First-principles data

| formula | measured | method | remark | result |
|---|---|---|---|---|
| Cmc21 MoP2(010) on P63mc AlN(11-20), fit 2 | - | r2SCAN+rVV10 with HSE06 band edges | this method failed a lab check: a barrier's change between two metals on one substrate | φ_Bn 2.53 eV; φ_Bp 3.12 eV |
| bct In(110) on wolframite-type NiWO₄(010) | - | r2SCAN+rVV10 with HSE06 band edges | this method failed a lab check: a barrier's change between two metals on one substrate | φ_Bn 0.978 eV; φ_Bp 2.91 eV |
| V(110) on BaO(001) (rock salt structure) | - | r2SCAN+rVV10 with HSE06 band edges | - | φ_Bn -0.299 eV |
| HfSi/GaP(110) interface | - | r2SCAN with HSE06 band edges | this method failed a lab check: a barrier's change between two contacts on one III–V crystal; this method failed a lab check: a barrier's change between two nitrides or other such compounds on Si or Ge | φ_Bn 0.878 eV; φ_Bp 1.36 eV |
| bct In(001) on cubic BaZrO₃(100) | - | r2SCAN+rVV10 with HSE06 band edges | this method failed a lab check: a barrier's change between two metals on one substrate | φ_Bn 1.13 eV; φ_Bp 3.55 eV |
| cubic Fe₄N(111) on corundum-type Mg₄Nb₂O₉(0001) | - | r2SCAN+rVV10 with HSE06 band edges | this method failed a lab check: a barrier's change between two metals on one substrate | φ_Bn 1.78 eV; φ_Bp 3.46 eV |
| fcc Cu(100) on hexagonal AlN(101̄0), coincidence cell 2 | - | r2SCAN+rVV10 with HSE06 band edges | this method failed a lab check: a barrier's change between two metals on one substrate | φ_Bn 3.11 eV; φ_Bp 2.54 eV |
| tetragonal Ta₂B(001) on orthorhombic SrZrO₃(010) | - | r2SCAN+rVV10 with HSE06 band edges | this method failed a lab check: a barrier's change between two metals on one substrate | φ_Bn 1.22 eV; φ_Bp 4.08 eV |
| hexagonal AlB₂(101̄2) on tetragonal GeO₂(110) | - | r2SCAN+rVV10 with HSE06 band edges | this method failed a lab check: a barrier's change between two metals on one substrate | φ_Bn 0.538 eV; φ_Bp 3.21 eV |
| monoclinic HfTe₃(001) on tetragonal BiOCl(001) | - | r2SCAN+rVV10 with HSE06 band edges | this method failed a lab check: a barrier's change between two metals on one substrate | φ_Bn 0.201 eV; φ_Bp 3.16 eV |
| trigonal PtSe₂(0001) on hexagonal WS₂(0001) | - | r2SCAN+rVV10 with HSE06 band edges | this method failed a lab check: a barrier's change between two metals on one substrate | φ_Bn 0.984 eV; φ_Bp 0.520 eV |
| Ga on SiGe(110) | - | r2SCAN with HSE06 band edges | - | φ_Bn 0.851 eV; φ_Bp 0.184 eV |
| P63/mmc Pt2B(0001) on F-43m AlSb(111)B | - | r2SCAN+rVV10 with HSE06 band edges | this method failed a lab check: a barrier's change between two metals on one substrate | φ_Bn 0.995 eV; φ_Bp 0.559 eV |
| TiAl(101)/β-gallia-type Al₂O₃(100) stack | - | r2SCAN+rVV10 with HSE06 band edges | - | φ_Bn 2.36 eV |
| TaSi₂/CdSe(0001) interface | - | r2SCAN with HSE06 band edges | this method failed a lab check: a barrier's change between two contacts on one III–V crystal; this method failed a lab check: a barrier's change between two nitrides or other such compounds on Si or Ge | φ_Bn -0.218 eV; φ_Bp 1.63 eV |
| monolayer HfS2 on TiN(100) | - | r2SCAN+rVV10 with HSE06 band edges | this method failed a lab check: a barrier's change between two contacts, against spectra | φ_Bn 0.234 eV; φ_Bp 1.82 eV |
| cubic TiN(100) on cubic CdF₂(110) | - | r2SCAN+rVV10 with HSE06 band edges | this method failed a lab check: a barrier's change between two metals on one substrate | φ_Bn 0.136 eV; φ_Bp 5.09 eV |
| ZrC(100) contact to ML phosphorene | - | r2SCAN+rVV10 with HSE06 band edges | this method failed a lab check: a barrier's change between two contacts, against spectra | φ_Bn 0.461 eV; φ_Bp 1.06 eV |
| Ni(001)/anatase-type TiO₂(101) stack | Ni on TiO2 (rutile): Schottky barrier for electrons 1.1 eV (film, 298 K, effective barrier, thermally grown oxide on Ti, current-voltage) | r2SCAN+rVV10 with HSE06 band edges | - | φ_Bn 0.219 eV |
| Al(001)/BeO(112̄0) stack | - | r2SCAN+rVV10 with HSE06 band edges | - | φ_Bn 4.55 eV |
| full-Heusler Co₂FeAl(111) on cubic C(111), coincidence cell 2 | - | r2SCAN+rVV10 with HSE06 band edges | this method failed a lab check: a barrier's change between two metals on one substrate | φ_Bn 3.99 eV; φ_Bp 1.32 eV |
| bcc Cs(110) on trigonal MgBr₂(0001) | - | r2SCAN+rVV10 with HSE06 band edges | this method failed a lab check: a barrier's change between two metals on one substrate | φ_Bn -0.261 eV; φ_Bp 5.72 eV |
| face-centered cubic Au(100) on cubic CuI(100), coincidence cell 2 | - | r2SCAN+rVV10 with HSE06 band edges | this method failed a lab check: a barrier's change between two metals on one substrate | φ_Bn 1.86 eV; φ_Bp 0.694 eV |
| cubic FeRh(100) on B1 MgO(100) | - | r2SCAN+rVV10 with HSE06 band edges | this method failed a lab check: a barrier's change between two metals on one substrate | φ_Bn 2.93 eV; φ_Bp 3.77 eV |
| α-Al(100) on body-centered cubic Ag₃PO₄(100), coincidence cell 4 | - | r2SCAN+rVV10 with HSE06 band edges | this method failed a lab check: a barrier's change between two metals on one substrate | φ_Bn 0.139 eV; φ_Bp 1.63 eV |
| P6322 Ni3N(0001) on F-43m AlSb(111)A, fit 3 | - | r2SCAN+rVV10 with HSE06 band edges | this method failed a lab check: a barrier's change between two metals on one substrate | φ_Bn 0.758 eV; φ_Bp 0.796 eV |
| cubic Pd₃Sn(100) on orthorhombic SrHfO₃(010) | - | r2SCAN+rVV10 with HSE06 band edges | this method failed a lab check: a barrier's change between two metals on one substrate | φ_Bn 3.19 eV; φ_Bp 2.55 eV |
| orthorhombic Mo₂C(111) on cubic C(100) | - | r2SCAN+rVV10 with HSE06 band edges | this method failed a lab check: a barrier's change between two metals on one substrate | φ_Bn 4.07 eV; φ_Bp 1.24 eV |
| Er3Si5 on Si(111) | - | r2SCAN with HSE06 band edges | 4f levels left out | φ_Bn 0.164 eV; φ_Bp 0.955 eV |
| Mo(110)/YTaO₄(010) stack | - | r2SCAN+rVV10 with HSE06 band edges | - | φ_Bn 0.858 eV |
| C49 HfGe₂(010) on cubic CdF₂(110) | - | r2SCAN+rVV10 with HSE06 band edges | this method failed a lab check: a barrier's change between two metals on one substrate | φ_Bn -0.0519 eV; φ_Bp 5.28 eV |
| Pm-3m NdCd(110) on Fm-3m CdF2(110) | - | r2SCAN+rVV10 with HSE06 band edges | this method failed a lab check: a barrier's change between two metals on one substrate; 4f levels left out | φ_Bn 0.208 eV; φ_Bp 5.02 eV |